Benchmark for ScAlO3 perovskite (Pnma)

Longitudinal speed of sound: calculated: SevenNet-0 (machine-learned potential) 9.104 km/s; r2SCAN, from the elastic constants 9.7 km/s; DFT (r2SCAN) 9.7 km/s; hybrid DFT (HSE06) 9.677 km/s; DFT (PBEsol) 9.442 km/s | experiment: 9.25 km/s (polycrystal, bulk density 4.15 g/cm3)